{"compound": "AlAs", "system": "Si_As defect, charge -1, no free-carrier scattering", "method": "PBEsol (partly with r2SCAN force constants) + T-matrix and Boltzmann transport", "remark": "the same calculation in r2SCAN missed its lab check on dopants that give free carriers; the defect's scattering is probably a little low", "k_L (300 K, defect conc. 1e17 cm⁻³) [W/(m K)]": 70.5, "k_L (300 K, defect conc. 1e18 cm⁻³) [W/(m K)]": 70.2, "lattice thermal conductivity at 300 K for a defect concentration of 1 × 10¹⁹ cm⁻³ [W/(m K)]": 67.0, "κ_ph (T = 300 K, N_def = 1 × 10²⁰ cm⁻³) [W/(m K)]": 51.0, "κ_ph (T = 300 K, n_def = 1 × 10²¹ cm⁻³) [W/(m K)]": 22.8}
{"compound": "alpha-Al2O3", "space_group": "R-3c", "system": "Ca_Al defect, charge -1, no free-carrier scattering, averaged over directions", "method": "HSE06 (partly with r2SCAN force constants) + T-matrix and Boltzmann transport", "remark": "the same calculation in r2SCAN missed its lab check on dopants that give free carriers; the defect's scattering is probably a little low", "k_L (300 K, defect conc. 1e17 cm⁻³) [W/(m K)]": 37.3, "k_L (300 K, defect conc. 1e18 cm⁻³) [W/(m K)]": 37.2, "lattice thermal conductivity at 300 K for a defect concentration of 1 × 10¹⁹ cm⁻³ [W/(m K)]": 36.2, "κ_ph (T = 300 K, N_def = 1 × 10²⁰ cm⁻³) [W/(m K)]": 30.3, "κ_ph (T = 300 K, n_def = 1 × 10²¹ cm⁻³) [W/(m K)]": 17.5}
{"compound": "cubic BN", "system": "As_i defect, charge -1, no free-carrier scattering, 1e20 defects/cm³", "method": "r2SCAN + T-matrix and Boltzmann transport", "remark": "this method missed its lab check on dopants that give free carriers; the defect's scattering is probably a little low", "lattice thermal conductivity κ_L at 300 K with the defect modeled as a massless force-constant perturbation [W/(m K)]": 370}
{"compound": "GaInO4Zn", "space_group": "R3m", "system": "Li_Zn defect, ordered model, charge -1, no free-carrier scattering, 1e20 defects/cm³, averaged over directions", "method": "r2SCAN + T-matrix and Boltzmann transport", "remark": "this method missed its lab check on dopants that give free carriers; the defect's scattering is probably a little low; the real, disordered material conducts heat much less well", "300 K lattice thermal conductivity with phonon MFPs boundary-limited to 20 nm [W/(m K)]": 5.19, "300 K lattice thermal conductivity with phonon MFPs boundary-limited to 100 nm [W/(m K)]": 9.07, "300 K lattice thermal conductivity with phonon MFPs boundary-limited to 1000 nm [W/(m K)]": 15.5}
{"compound": "3C-SiC", "space_group": "F-43m", "system": "Ge on C's site, charge +2, 2 unpaired electrons, no free-carrier scattering", "method": "r2SCAN + T-matrix and Boltzmann transport", "remark": "this method missed its lab check on dopants that give free carriers; the defect's scattering is probably a little low; leaves out scattering by the defect's spin or reorientation; may not be converged in the phonon mesh; rough, as its electronic state depends on the k-points", "k_L (300 K, defect conc. 1e17 cm⁻³) [W/(m K)]": 501, "k_L (300 K, defect conc. 1e18 cm⁻³) [W/(m K)]": 471, "lattice thermal conductivity at 300 K for a defect concentration of 1 × 10¹⁹ cm⁻³ [W/(m K)]": 362, "κ_ph (T = 300 K, N_def = 1 × 10²⁰ cm⁻³) [W/(m K)]": 192}
{"compound": "rutile O2Sn", "system": "Pt_Sn defect, neutral, 1e20 defects/cm³", "method": "r2SCAN + T-matrix and Boltzmann transport", "remark": "this method missed its lab check", "lattice thermal conductivity perpendicular to the c axis at 300 K [W/(m K)]": 36.2, "lattice contribution to the thermal conductivity in the c direction at 300 K [W/(m K)]": 53.0}
{"compound": "OZn", "system": "H_O defect, charge +1, no free-carrier scattering, 1e20 defects/cm³, averaged over directions", "method": "HSE06 (partly with r2SCAN force constants) + T-matrix and Boltzmann transport", "remark": "the same calculation in r2SCAN missed its lab check on dopants that give free carriers; the defect's scattering is probably a little low; rough, as an atom is too loosely held to be harmonic", "300 K lattice thermal conductivity with phonon MFPs boundary-limited to 20 nm [W/(m K)]": 9.05, "300 K lattice thermal conductivity with phonon MFPs boundary-limited to 100 nm [W/(m K)]": 15.3, "300 K lattice thermal conductivity with phonon MFPs boundary-limited to 1000 nm [W/(m K)]": 22.0}
{"compound": "GaN", "system": "Cd_Ga defect, charge -1, no free-carrier scattering, 1e20 defects/cm³", "method": "PBEsol (partly with r2SCAN force constants) + T-matrix and Boltzmann transport", "remark": "the same calculation in r2SCAN missed its lab check on dopants that give free carriers; the defect's scattering is probably a little low", "lattice thermal conductivity perpendicular to the c axis at 300 K [W/(m K)]": 118, "lattice contribution to the thermal conductivity in the c direction at 300 K [W/(m K)]": 116}
{"compound": "β-Ga2O3", "system": "O vacancy, fourfold O site, charge +2, no free-carrier scattering, 1e20 defects/cm³, axes b < c < a", "method": "PBEsol (partly with r2SCAN force constants) + T-matrix and Boltzmann transport", "remark": "the same calculation in r2SCAN missed its lab check on dopants that give free carriers; the defect's scattering is probably a little low; a lower structure may have been missed; this charge state may not be the stable one", "lattice contribution to the thermal conductivity parallel to a at 300 K [W/(m K)]": 10.6, "κ_ph (∥ b, T = 300 K) [W/(m K)]": 17.0, "lattice thermal conductivity κ_L along c* at 300 K [W/(m K)]": 14.1}
{"compound": "zinc-blende Ge0.5Si0.5", "system": "Zn_Ge defect, ordered model, charge -2, no free-carrier scattering, 1e20 defects/cm³", "method": "PBEsol (partly with r2SCAN force constants) + T-matrix and Boltzmann transport", "remark": "the same calculation in r2SCAN missed its lab check on dopants that give free carriers; the real, disordered material conducts heat much less well", "300 K lattice thermal conductivity with phonon MFPs boundary-limited to 20 nm [W/(m K)]": 8.29, "300 K lattice thermal conductivity with phonon MFPs boundary-limited to 100 nm [W/(m K)]": 19.0, "300 K lattice thermal conductivity with phonon MFPs boundary-limited to 1000 nm [W/(m K)]": 40.6}
{"compound": "cubic BAs", "space_group": "F-43m", "system": "H on As's site, neutral, H relaxed off the site", "method": "PBEsol (partly with r2SCAN force constants) + T-matrix and Boltzmann transport", "remark": "the same calculation in r2SCAN missed its lab check; rough, as it's largely extrapolated to long waves; from a small supercell, whose images affect the defect strongly", "κ_ph (T = 300 K, n_def = 1 × 10²¹ cm⁻³) [W/(m K)]": 32.4}
{"compound": "monoclinic HfO2", "space_group": "P21/c", "system": "vacancy on O's site, threefold O site, charge +2, no free-carrier scattering, 1e20 defects/cm³, axes a < b < c", "method": "HSE06 (partly with r2SCAN force constants) + T-matrix and Boltzmann transport", "remark": "the same calculation in r2SCAN missed its lab check on dopants that give free carriers; the defect's scattering is probably a little low; the host's anharmonic force constants fit less well than usual; a lower structure may have been missed; this charge state may not be the stable one", "lattice contribution to the thermal conductivity parallel to a at 300 K [W/(m K)]": 11.0, "κ_ph (∥ b, T = 300 K) [W/(m K)]": 11.6, "lattice thermal conductivity κ_L along c* at 300 K [W/(m K)]": 9.53}